compound  case  functional  remark  point-charge polarization with formal ionic charges [μC cm⁻²]
perovskite SrTiO3 with 3 Sn for Ti in 8 formula units  one quasi-random cell, stress-free, space group P1, pseudocubic axes a ≤ b ≤ c  r2SCAN+rVV10  not checked against measurements; functionals disagree on how polar it is; the cell is polar, so this may be a frozen ferroelectric's response; omits the quantum motion that keeps real SrTiO3 non-polar; includes local shifts around the defects  6.8
TiO2 (rutile)  (100) film strained 50% of the way to the lattice of IrO2, space group Pnn2, the ideal rutile cell's axes  PBEsol  not checked against measurements; functionals give different space groups; the cell is polar, so this may be a frozen ferroelectric's response; undoped rutile TiO2 comes out much too soft  29.8
SrTiO3 (perovskite, 4 f.u. cell, 1 Ba in place of Sr)  (001) film at -3% biaxial strain, space group Cmm2, pseudocubic axes a ≤ b  LDA  not checked against measurements; for one orientation of the dopants; the cell is polar, so this may be a frozen ferroelectric's response; omits the quantum motion that keeps real SrTiO3 non-polar; includes local shifts around the defects  22.3
oxygen-deficient Y-doped rutile TiO2 (2 Ti-site Y and 1 O vacancy in 8 f.u.)  fully strained (110) epilayer on IrO2, lowest-energy configuration sampled, SG Cm, axes as in ideal rutile, a ≤ b  PBEsol  not checked against measurements; the rutile cell is partly reconstructed; functionals disagree on how polar it is; for one orientation of the dopants; the cell is polar, so this may be a frozen ferroelectric's response; undoped rutile TiO2 comes out much too soft; includes local shifts around the defects  2.1
8-formula-unit perovskite SrTiO3 cell containing 1 In and 1 Ta in place of Ti atoms  most stable configuration found, fully relaxed, monoclinic Cm, pseudocubic a ≤ b ≤ c  LDA  not checked against measurements; functionals give different space groups; the cell is polar, so this may be a frozen ferroelectric's response; omits the quantum motion that keeps real SrTiO3 non-polar; includes local shifts around the defects  9.2
TiO2 (anatase, 8 f.u.) with Ti partially replaced by 1 Bi and 1 Ta  lowest-energy config. found, stress σ = 0, s.g. P1, ideal anatase axes a ≤ b  LDA  not checked against measurements; the cell is polar, so this may be a frozen ferroelectric's response; includes local shifts around the defects  6.4
rutile TiO2 with 2 Y for Ti and 1 O vacancy in 8 formula units  lowest arrangement found, (101) film clamped to the lattice of RuO2, space group P1, the ideal rutile cell's axes  LDA  not checked against measurements; the rutile cell is partly reconstructed; the cell is polar, so this may be a frozen ferroelectric's response; undoped rutile TiO2 comes out much too soft; includes local shifts around the defects  30.8
Sn-substituted rutile TiO2 (1 Sn_Ti per 8-f.u. cell)  (001)-oriented P1 film, biaxial misfit strain um = +2%, parent rutile cell axes ordered a ≤ b  PBEsol  not checked against measurements; functionals disagree on whether it's polar; the cell is polar, so this may be a frozen ferroelectric's response; undoped rutile TiO2 comes out much too soft; includes local shifts around the defects  5.4
rutile TiO2 with 1 Ti replaced by Mg and 2 O by F in a supercell of 16 formula units  stress-free C2/m cell, most stable ordering found, in the frame of the ideal rutile cell with a ≤ b  r2SCAN+rVV10  not checked against measurements; functionals disagree on whether it's polar; the soft mode is very sensitive to the pseudopotentials; undoped rutile TiO2 comes out much too soft; includes local shifts around the defects  0.0
anatase TiO2 with 1 Al for Ti and 1 P for Ti in 8 formula units  lowest arrangement found, stress-free, space group P1, the ideal anatase cell's axes a ≤ b  r2SCAN+rVV10  not checked against measurements; the cell is polar, so this may be a frozen ferroelectric's response; includes local shifts around the defects  20.0
rutile TiO2/SiO2 (110) superlattice  1 and 1 cation planes in turn, stress-free, space group Pmm2, the ideal rutile cell's axes a ≤ b  r2SCAN+rVV10  not checked against measurements; the cell is polar, so this may be a frozen ferroelectric's response; undoped rutile TiO2 comes out much too soft  6.4
TiO2 (rutile)  (110) film clamped to the lattice of SnO2, space group Ima2, the ideal rutile cell's axes a ≤ b  PBEsol  not checked against measurements; the cell is polar, so this may be a frozen ferroelectric's response; undoped rutile TiO2 comes out much too soft  60.4
perovskite SrTiO3 with 1 Ti replaced by In and 1 O by F in a supercell of 8 formula units  lowest-energy config. found, stress = 0, SG P1, pseudocubic a ≤ b ≤ c  LDA  not checked against measurements; the cell is polar, so this may be a frozen ferroelectric's response; omits the quantum motion that keeps real SrTiO3 non-polar; includes local shifts around the defects  9.8
perovskite SrTiO3 with 2 N for O and 1 O vacancy in 8 formula units  lowest arrangement found, stress-free, space group Pm, pseudocubic axes a ≤ b ≤ c  r2SCAN+rVV10  not checked against measurements; functionals disagree on whether it's polar; the cell is polar, so this may be a frozen ferroelectric's response; omits the quantum motion that keeps real SrTiO3 non-polar; includes local shifts around the defects  7.7
SrTiO3 (perovskite, 8 f.u.) with Ga-for-Ti substitution (×2) and O vacancy (×1)  lowest arrangement found, stress-free, space group Pmm2, pseudocubic axes a ≤ b ≤ c  LDA  not checked against measurements; the cell is polar, so this may be a frozen ferroelectric's response; omits the quantum motion that keeps real SrTiO3 non-polar; includes local shifts around the defects  3.0
Sn-substituted rutile TiO2 (3 Sn_Ti per 8-f.u. cell)  single SQS, zero stress, space group C2, ideal rutile axes with a ≤ b  PBEsol  not checked against measurements; functionals give different space groups; the cell is polar, so this may be a frozen ferroelectric's response; undoped rutile TiO2 comes out much too soft; includes local shifts around the defects  10.6
Y-doped CaTiO3 perovskite with 1 Y on Ti sites and 1 interstitial hydrogen per 8 f.u.  lowest-energy config. found, stress = 0, SG P1, pseudocubic a ≤ b ≤ c  r2SCAN+rVV10  not checked against measurements; the cell is polar, so this may be a frozen ferroelectric's response; includes local shifts around the defects  12.5
SrTiO3 (perovskite, 4 f.u. cell, 1 Zr in place of Ti)  (111) film clamped to the lattice of SrRuO3, space group P1, pseudocubic axes a ≤ b ≤ c  r2SCAN+rVV10  not checked against measurements; for one orientation of the dopants; the cell is polar, so this may be a frozen ferroelectric's response; omits the quantum motion that keeps real SrTiO3 non-polar; includes local shifts around the defects  8.8
Ge-substituted rutile TiO2 (1 Ge_Ti per 8-f.u. cell)  (110) film at +2% biaxial strain, space group Cm, the ideal rutile cell's axes a ≤ b  LDA  not checked against measurements; functionals disagree on whether it's polar; for one orientation of the dopants; the soft mode is very sensitive to the pseudopotentials; the cell is polar, so this may be a frozen ferroelectric's response; undoped rutile TiO2 comes out much too soft; includes local shifts around the defects  7.0
SrTiO3 (perovskite, 8 f.u. cell, 4 Ca in place of Sr)  one quasi-random cell, (001) film clamped to the lattice of SrVO3, space group Pm, pseudocubic axes a ≤ b  LDA  not checked against measurements; the perovskite cell's tilts and polarity may come from its cation order; for one orientation of the dopants; the cell is polar, so this may be a frozen ferroelectric's response; omits the quantum motion that keeps real SrTiO3 non-polar; includes local shifts around the defects  16.4
SrTiO3 (perovskite, 8 f.u. cell, 5 Ca in place of Sr)  one quasi-random supercell, stress: none, space group: Pm, pseudocubic axes: a ≤ b ≤ c  r2SCAN+rVV10  not checked against measurements; the perovskite cell's tilts and polarity may come from its cation order; the cell is polar, so this may be a frozen ferroelectric's response; omits the quantum motion that keeps real SrTiO3 non-polar; includes local shifts around the defects  13.7
SrTiO3 (perovskite, 8 f.u.) with Zn-for-Ti substitution (×1) and O vacancy (×1)  min-energy config. found, stress = 0, SG Pm, axes apc ≤ bpc ≤ cpc  LDA  not checked against measurements; the cell is polar, so this may be a frozen ferroelectric's response; omits the quantum motion that keeps real SrTiO3 non-polar; includes local shifts around the defects  4.6
perovskite SrTiO3  (110) film at -2% biaxial strain, space group Imm2, pseudocubic axes a ≤ b  r2SCAN+rVV10  not checked against measurements; functionals disagree on whether it's polar; the cell is polar, so this may be a frozen ferroelectric's response; omits the quantum motion that keeps real SrTiO3 non-polar  3.2
oxygen-deficient Al-doped rutile TiO2 (2 Ti-site Al and 1 O vacancy in 16 f.u.)  (100) film strained to lattice-match RuO2, minimum-energy configuration among those sampled, P1 space group, ideal rutile coordinate system  r2SCAN+rVV10  not checked against measurements; the rutile cell can't hold a distortion that may lower it; the cell is polar, so this may be a frozen ferroelectric's response; undoped rutile TiO2 comes out much too soft; includes local shifts around the defects  21.2